We ran DFT-PBEsol on a (100)-oriented surface of Ti4CN (No. 119) (6.2 Å thick layer) and found that its mean distance to the closest neighbouring atom is 2.033 Å, its slab thickness between the outermost nuclei is 4.389 Å and its separation of the closest pair of atoms is 1.976 Å.
We ran DFT-PBEsol on a (010)-oriented surface of Ti-W-Al compound TiWAl4 (No. 38) (3.8 Å thick layer) and found that its mean distance to the closest neighbouring atom is 2.648 Å, its slab thickness between the outermost nuclei is 2.172 Å and its separation of the closest pair of atoms is 2.486 Å.
We ran DFT (r2SCAN) on a (001)-oriented surface of ordered Ge0.5Si0.5O2 (No. 4) (7.0 Å thick layer) and found that its mean distance to the closest neighbouring atom is 1.622 Å, its slab thickness between the outermost nuclei is 6.411 Å and its separation of the closest pair of atoms is 1.613 Å.
When a freestanding sheet of TlGaSeTe (No. 160) (2L) is calculated with PBE+D3(BJ), the mean distance to the closest neighbouring atom is 2.672 Å, the thickness t measured between outermost atomic centres is 13.51 Å and the average interlayer spacing is 8.252 Å.
When the (11-20) surface of CaAgAs (P63/mmc) (6.6 Å film) is calculated with DFT (r2SCAN), the mean distance to the closest neighbouring atom is 2.702 Å, the slab thickness between the outermost nuclei is 4.922 Å and the separation of the closest pair of atoms is 2.534 Å.
When a freestanding sheet of 2H-tungsten telluride (2L) is calculated with rev-vdW-DF2, the mean distance to the closest neighbouring atom is 2.742 Å, the thickness t measured between outermost atomic centres is 10.72 Å and the average interlayer spacing is 7.072 Å.
We ran DFT (LDA) on the (010) surface of C54 TiSi2 (Fddd) (6.1 Å film) and found that its mean distance to the closest neighbouring atom is 2.487 Å, its slab thickness between the outermost nuclei is 5.117 Å and its separation of the closest pair of atoms is 2.458 Å.
When a (11-20)-oriented surface of ordered Al0.5Ga0.5N (No. 156) (4.7 Å thick layer) is calculated with DFT-PBEsol, the mean distance to the closest neighbouring atom is 1.846 Å, the slab thickness between the outermost nuclei is 3.275 Å and the separation of the closest pair of atoms is 1.788 Å.
When a (001)-oriented surface of rock-salt indium(III) nitride (7.1 Å thick layer) is calculated with DFT-PBE, the mean distance to the closest neighbouring atom is 2.327 Å, the slab thickness between the outermost nuclei is 4.658 Å and the separation of the closest pair of atoms is 2.326 Å.
When a (001)-oriented surface of HfGe2 (hafnium digermanide) (No. 63) (9.4 Å thick layer) is calculated with DFT-PBEsol, the mean distance to the closest neighbouring atom is 2.639 Å, the slab thickness between the outermost nuclei is 7.775 Å and the separation of the closest pair of atoms is 2.529 Å.
When a freestanding sheet of HfSn3S6Se2 is calculated with DFT (r2SCAN), the mean distance to the closest neighbouring atom is 2.560 Å, the thickness t measured between outermost atomic centres is 3.270 Å, the a-axis length is 7.433 Å, the length of lattice vector b is 25.66 Å, the avg. distance from Sn to its 6 NNs is 2.610 Å and the avg. distance from Hf to its 6 NNs is 2.602 Å.
We ran DFT-PBEsol on the (11-20) surface of Ca2N (R-3m) (8.9 Å film) and found that its mean distance to the closest neighbouring atom is 2.264 Å, its slab thickness between the outermost nuclei is 7.054 Å and its separation of the closest pair of atoms is 2.185 Å.
When a (11-20)-oriented surface of CdZnSSe (No. 160) (6.0 Å thick layer) is calculated with DFT (r2SCAN), the mean distance to the closest neighbouring atom is 2.412 Å, the slab thickness between the outermost nuclei is 4.782 Å and the separation of the closest pair of atoms is 2.259 Å.
When a (11-20)-oriented surface of ordered AlP0.5As0.5 (No. 160) (9.9 Å thick layer) is calculated with DFT-PBE, the mean distance to the closest neighbouring atom is 2.394 Å, the slab thickness between the outermost nuclei is 8.589 Å and the separation of the closest pair of atoms is 2.325 Å.
We ran DFT (LDA) on a (11-20)-oriented surface of Ge2SiC (No. 160) (3.5 Å thick layer) and found that its mean distance to the closest neighbouring atom is 1.978 Å, its slab thickness between the outermost nuclei is 2.812 Å and its separation of the closest pair of atoms is 1.843 Å.
We ran DFT-PBE on a (0001)-oriented surface of W-Rh compound WRh3 (No. 194) (6.6 Å thick layer) and found that its mean distance to the closest neighbouring atom is 2.636 Å, its slab thickness between the outermost nuclei is 4.324 Å and its separation of the closest pair of atoms is 2.614 Å.
We ran DFT-PBEsol on a (101)-oriented surface of potassium aluminum telluride KAlTe2 (No. 140) (5.3 Å thick layer) and found that its mean distance to the closest neighbouring atom is 2.867 Å, its slab thickness between the outermost nuclei is 3.575 Å and its separation of the closest pair of atoms is 2.626 Å.
When the (11-20) surface of ZnSiN2 (R3m) (7.7 Å film) is calculated with DFT-PBEsol, the mean distance to the closest neighbouring atom is 1.764 Å, the slab thickness between the outermost nuclei is 6.837 Å and the separation of the closest pair of atoms is 1.643 Å.
We ran DFT-PBEsol on a (100)-oriented surface of PrNi2B2C (No. 139) (3.6 Å thick layer) and found that its mean distance to the closest neighbouring atom is 1.803 Å, its slab thickness between the outermost nuclei is 1.853 Å and its separation of the closest pair of atoms is 1.467 Å.
When a (010)-oriented surface of niobium vanadium oxide NbVO5 (No. 8) (3.7 Å thick layer) is calculated with DFT-PBEsol, the mean distance to the closest neighbouring atom is 1.734 Å, the slab thickness between the outermost nuclei is 2.683 Å and the separation of the closest pair of atoms is 1.609 Å.
We ran DFT-PBE on a (111) slab of Ta (tantalum metal) (roughly 10 Å in thickness, outermost Ta sites occupied by Au) and found that its mean distance to the closest neighbouring atom is 2.746 Å, its thickness t measured between outermost atomic centres is 8.145 Å and its dNN between a substituted site and the rest of the film is 2.663 Å.
We ran DFT (LDA) on a (10-11)-oriented surface of scandium indium oxide ScInO3 (No. 148) (13.2 Å thick layer) and found that its mean distance to the closest neighbouring atom is 2.018 Å, its slab thickness between the outermost nuclei is 12.56 Å and its separation of the closest pair of atoms is 1.925 Å.
We ran DFT-PBE on a (11-20)-oriented surface of ZnGeN2 (zinc germanium nitride) (No. 156) (4.8 Å thick layer) and found that its mean distance to the closest neighbouring atom is 1.860 Å, its slab thickness between the outermost nuclei is 3.474 Å and its separation of the closest pair of atoms is 1.772 Å.
We ran DFT-PBEsol on a (001)-oriented surface of GeSiN2O (No. 4) (14.4 Å thick layer) and found that its mean distance to the closest neighbouring atom is 1.700 Å, its slab thickness between the outermost nuclei is 12.78 Å and its separation of the closest pair of atoms is 1.636 Å.
When a (001)-oriented surface of perovskite magnesium metagermanate (No. 62) (9.9 Å thick layer) is calculated with DFT (r2SCAN), the mean distance to the closest neighbouring atom is 1.901 Å, the slab thickness between the outermost nuclei is 9.137 Å and the separation of the closest pair of atoms is 1.772 Å.
When a (100)-oriented surface of ordered Zr0.5Ti0.5O2 (No. 4) (9.9 Å thick layer) is calculated with DFT-PBE, the mean distance to the closest neighbouring atom is 1.950 Å, the slab thickness between the outermost nuclei is 9.206 Å and the separation of the closest pair of atoms is 1.792 Å.
We ran DFT-PBEsol on a (100)-oriented surface of CaFe2PAs (No. 107) (7.7 Å thick layer) and found that its mean distance to the closest neighbouring atom is 2.336 Å, its slab thickness between the outermost nuclei is 6.116 Å and its separation of the closest pair of atoms is 2.111 Å.
When a (111)-oriented surface of L12 MnNi3 (4.0 Å thick layer) is calculated with DFT-PBEsol, the mean distance to the closest neighbouring atom is 2.422 Å, the slab thickness between the outermost nuclei is 2.204 Å and the separation of the closest pair of atoms is 2.401 Å.
We ran DFT-PBE on a (100)-oriented surface of zirconium tantalum iridium silicide ZrTaIr2Si2 (No. 31) (7.8 Å thick layer) and found that its mean distance to the closest neighbouring atom is 2.471 Å, its slab thickness between the outermost nuclei is 6.346 Å and its separation of the closest pair of atoms is 2.306 Å.
When a freestanding sheet of ordered In0.25Ga0.75Se is calculated with DFT-PBEsol, the mean distance to the closest neighbouring atom is 2.473 Å, the thickness t measured between outermost atomic centres is 5.061 Å, the a-axis length is 3.802 Å, the length of lattice vector b is 6.593 Å, the avg. distance from In to its 4 NNs is 2.604 Å and the avg. distance from Ga to its 4 NNs is 2.478 Å.
When a (10-10)-oriented surface of yuanjiangite (AuSn) (11.3 Å thick layer) is calculated with DFT-PBEsol, the mean distance to the closest neighbouring atom is 2.788 Å, the slab thickness between the outermost nuclei is 9.607 Å and the separation of the closest pair of atoms is 2.754 Å.
When the (110) surface of In2PAs (I-42d) (6.4 Å film) is calculated with DFT-PBE, the mean distance to the closest neighbouring atom is 2.590 Å, the slab thickness between the outermost nuclei is 4.896 Å and the separation of the closest pair of atoms is 2.542 Å.